Al at a Hf site in the (011) twin boundary of the monoclinic HfO₂ polymorph, substituting for Hf 3.0 Å from the boundary plane, charge -1, one solute atom per 1.13 nm² by r²SCAN (remark: not checked against measurements; no finite-size charge correction; the two grains differ in potential) -> impurity segregation energy with respect to a substitutional lattice site in bulk HfO₂ (negative if bound) -0.83 eV